Calculations on a surface Pd atom (bonded to 9 Pd, and to Ga of the adsorbate; level with the adsorbate-free surface's top heavy atom; one of 3 alike) beside reacted GaEt3 (split into C2H5Ga (on Pd) and 2 × C2H5 (on Pd)) on bare Pd(111) (coverage 0.95 per nm²) with PBEsol ΔSCF on r2SCAN+rVV10 geometries (remark: its lab check passed, but had no case like this; other products may be lower) yield a binding energy of the Pd 3d5/2 photoemission line (zero at the Fermi level, calibrated using one measured line) of 335.33 eV and a Pd 3d5/2 binding energy shift relative to the substrate peak of 0.24 eV.